Compound	Space group	Case	Functional	Result
tetragonal silver tetraiodomercurate (Ag2HgI4)	P-4m2	-	r²SCAN+rVV10	magnetic moment 0.00 μ_B/atom
NbOI2	Pmn21	temperature: 300	Boltzmann equation in PET-MAD, on a structure that the potential relaxed and DFT didn't	isotropic average of the lattice thermal conductivity κ_l at 300 K from MLP-based BTE calculations 9.48 W/(m·K); largest principal value of the lattice thermal conductivity tensor at 300 K (machine learning interatomic potential, phonon BTE) 16.35 W/(m·K); lowest principal lattice thermal conductivity (LTC) at 300 K from a phonon BTE calculation with a machine learning potential (MLP) 0.63 W/(m·K); ratio of κ_L along the most conductive direction to that along the least conductive at 300 K (Boltzmann transport, ML interatomic potential) 25.99; direction-averaged LTC in the isotopically pure limit at 300 K (MLP-based phonon BTE) 9.49 W/(m·K); mean relative phonon linewidth at 300 K (BTE, machine-learning potential) 1.4 %